a free-standing (-111) film of 5 cation layers cut from monoclinic (P21/c) HfO2, with 4 HF taken up on each face per 44 Å² cell; one-shot HSE06 on r2SCAN+rVV10 orbitals and geometries (remark: not checked against measurements; sensitive to the arrangement of H); change in ionization potential relative to the bare film (from the bulk VBM, averaged over both surfaces): -0.63 eV
a free-standing (011) film of 8 cation layers cut from monoclinic (P21/c) Hf0.5Zr0.5O2, Hf and Zr in alternate planes, with 3 × (O replaced by NH) on each face per 38 Å² cell; one-shot HSE06 on r2SCAN+rVV10 orbitals and geometries (remark: not checked against measurements; sensitive to the arrangement of H); change in ionization potential relative to the bare film (from the bulk VBM, averaged over both surfaces): -0.68 eV
unsupported 6-cation-layer ZrO2 (010) slab cleaved from the monoclinic P21/c phase, with 2 HCl taken up on each face per 27 Å² cell; one-shot HSE06 on r2SCAN+rVV10 orbitals and geometries (remark: not checked against measurements; sensitive to the arrangement of H); change in ionization potential relative to the bare film (from the bulk VBM, averaged over both surfaces): 0.45 eV
freestanding (100) film of orthorhombic TiO2 (brookite, space group Pbca) with a thickness of 6 cation layers, indexed on a 9.2 × 5.4 × 5.1 Å cell, with 1 × (O replaced by NH) on each face per 28 Å² cell; one-shot HSE06 on r2SCAN+rVV10 orbitals and geometries (remark: not checked against measurements; sensitive to the arrangement of H); change in ionization potential relative to the bare film (from the bulk VBM, averaged over both surfaces): -1.06 eV